Simulation summary

Compound; Symmetry; System; Functional; Remark; Result
baddeleyite-type HfO2; -; gold at the hafnium position (Au_Hf), q = -3, Au relaxed into a vacancy–Au_i-like complex, phonon–electron scattering omitted, n_def = 1 × 10^20 cm^-3; r2SCAN + T-matrix and Boltzmann transport; "this method missed its lab check on dopants that give free carriers; the host's anharmonic force constants fit less well than usual"; "mean phonon-defect scattering rate from the mass change alone (1.5 THz) 0.015 ns⁻¹; mean phonon-defect scattering rate from the mass change alone (2 THz) 0.061 ns⁻¹; mean phonon-defect scattering rate from the mass change alone (3 THz) 0.57 ns⁻¹; mean phonon-defect scattering rate from the mass change alone (4 THz) 1.4 ns⁻¹; mean phonon-defect scattering rate from the mass change alone (6 THz) 1.7 ns⁻¹; mean phonon-defect scattering rate from the mass change alone (8 THz) 0.41 ns⁻¹"
ZnTe; -; carbon at the zinc position (C_Zn), with 1 × 10²⁰ cm⁻³ of charge-neutral defects; HSE06 (partly with r2SCAN force constants) + T-matrix and Boltzmann transport; "the same calculation in r2SCAN missed its lab check; from a small supercell, whose images affect the defect strongly"; "mean phonon-defect scattering rate from the mass change alone (0.5 THz) 0.016 ns⁻¹; mean phonon-defect scattering rate from the mass change alone (1 THz) 0.36 ns⁻¹; mean phonon-defect scattering rate from the mass change alone (1.5 THz) 4.0 ns⁻¹; mean phonon-defect scattering rate from the mass change alone (2 THz) 19 ns⁻¹"
diamond (C); -; magnesium on a lattice site (Mg_C), neutral charge state, spin moment 2 μB, defect density 1×10²⁰ cm⁻³; PBEsol (partly with r2SCAN force constants) + T-matrix and Boltzmann transport; "the same calculation in r2SCAN missed its lab check; leaves out scattering by the defect's spin or reorientation; rough, as its spin state depends on the k-points; sensitive to a small gap between the defect's levels"; "mean phonon-defect scattering rate from the mass change alone (4 THz) 0.050 ns⁻¹; mean phonon-defect scattering rate from the mass change alone (6 THz) 0.29 ns⁻¹; mean phonon-defect scattering rate from the mass change alone (8 THz) 1.1 ns⁻¹; mean phonon-defect scattering rate from the mass change alone (12 THz) 11 ns⁻¹; mean phonon-defect scattering rate from the mass change alone (16 THz) 64 ns⁻¹; mean phonon-defect scattering rate from the mass change alone (24 THz) 46 ns⁻¹"
ZnInGaO4; R3m; arsenic at the zinc position (As_Zn), ordered host, 1×10²⁰ defects per cm³ in charge state +1, excluding free-carrier scattering; HSE06 (partly with r2SCAN force constants) + T-matrix and Boltzmann transport; "the same calculation in r2SCAN missed its lab check on dopants that give free carriers; the real, disordered material conducts heat much less well"; "mean phonon-defect scattering rate from the mass change alone (1.5 THz) 0.012 ns⁻¹; mean phonon-defect scattering rate from the mass change alone (4 THz) 3.3 ns⁻¹"
Ge; -; iridium on a lattice site (Ir_Ge), neutral charge state, 1 unpaired electron, defect concentration 1 × 10²⁰ cm⁻³; r2SCAN + T-matrix and Boltzmann transport; "this method missed its lab check; leaves out scattering by the defect's spin or reorientation"; "mean phonon-defect scattering rate from the mass change alone (0.5 THz) 0.032 ns⁻¹; mean phonon-defect scattering rate from the mass change alone (1 THz) 0.74 ns⁻¹; mean phonon-defect scattering rate from the mass change alone (1.5 THz) 10 ns⁻¹; mean phonon-defect scattering rate from the mass change alone (2 THz) 63 ns⁻¹; mean phonon-defect scattering rate from the mass change alone (3 THz) 23 ns⁻¹; mean phonon-defect scattering rate from the mass change alone (4 THz) 9.4 ns⁻¹"
AlSb; -; manganese at the aluminum position (Mn_Al), defect conc. 1E20/cm3, q = -1, 5 unpaired e⁻, excl. free-carrier scattering; r2SCAN + T-matrix and Boltzmann transport; "this method missed its lab check on dopants that give free carriers; leaves out scattering by the defect's spin or reorientation"; "mean phonon-defect scattering rate from the mass change alone (0.5 THz) 0.0037 ns⁻¹; mean phonon-defect scattering rate from the mass change alone (1 THz) 0.080 ns⁻¹; mean phonon-defect scattering rate from the mass change alone (1.5 THz) 1.0 ns⁻¹; mean phonon-defect scattering rate from the mass change alone (2 THz) 4.6 ns⁻¹; mean phonon-defect scattering rate from the mass change alone (3 THz) 3.3 ns⁻¹"